| crystal | symmetry | system | method | result |
|---|---|---|---|---|
| monoclinic nickel germanide Ni3Ge4 | C2/m, No. 12 | - | r2SCAN meta-GGA | lattice constant a 6.511 Å; lattice constant b 3.740 Å; lattice constant c 8.522 Å; density 7.724 g/cm³; mean distance to the nearest neighbour 2.393 Å; mean distance from Ge to its 6 nearest neighbours 2.478 Å |
| tetragonal copper gallium aluminum telluride Cu2GaAlTe4 | I-4, No. 82 | substitutional mercury on the gallium site, 1-in-4 replacement | r2SCAN meta-GGA | lattice constant a 6.035 Å; lattice constant c 12.14 Å; mean distance from the doped site to its 4 nearest neighbours 2.799 Å; change in volume per atom 0.991 % |
| high-temperature hexagonal barium aluminate | - | substitutional zirconium on the aluminum site, 1-in-12 replacement | HSE06 hybrid DFT | lattice constant a 5.262 Å; lattice constant c 8.909 Å; mean distance from the doped site to its 4 nearest neighbours 1.966 Å; change in volume per atom 2.359 % |
| Rh3Cu | P-6m2 | - | r2SCAN meta-GGA | lattice constant a 2.675 Å; lattice constant c 8.610 Å; density 11.59 g/cm³; mean distance to the nearest neighbour 2.636 Å; shortest distance between two atoms 2.624 Å |
| trigonal tin telluride Sn5Te7 | P-3m1, No. 164 | substitutional indium on the tin site (site 2 of 3), 1-in-15 replacement | r2SCAN+rVV10 | lattice constant a 4.272 Å; lattice constant c 24.08 Å; mean distance from the doped site to its 6 nearest neighbours 3.032 Å; change in volume per atom -0.039 % |
| tetragonal intermetallic Ti4Co5Cu | P4/mmm, No. 123 | - | r2SCAN meta-GGA | lattice constant a 2.984 Å; lattice constant c 13.92 Å; density 7.364 g/cm³; mean distance to the nearest neighbour 2.494 Å; shortest distance between two atoms 2.444 Å |
| cubic intermetallic MgZrCo4 | F-43m, No. 216 | - | r2SCAN meta-GGA | lattice constant a 6.870 Å |
| monoclinic Ga4Al3P3Sb4 | Cm, No. 8 | substitutional germanium on the phosphorus site (site 1 of 3), 1-in-9 replacement | r2SCAN meta-GGA | lattice constant a 7.158 Å; lattice constant b 4.136 Å; lattice constant c 24.05 Å; mean distance from the doped site to its 4 nearest neighbours 2.476 Å; change in volume per atom 0.254 % |